With HSE06 at r2SCAN's lattice, we obtain for the Hᵢ–Be_{C} pair in cubic diamond (carbon) (charge state -1, Cs symmetry) a bond length r(H–C) in the defect centre of 1.124 Å and a bond length r(Be–H) in the defect centre of 1.221 Å.
Calculations on a pair made of the H interstitial and a vanadium-for-Si substitution in 4H-silicon carbide [P6₃mc, hexagonal] (4H phase, +2 charge state, C_3v configuration) with RPBE at r2SCAN's lattice (remark: further local modes may be missing) yield a bond length r(H–C) in the defect centre of 1.094 Å.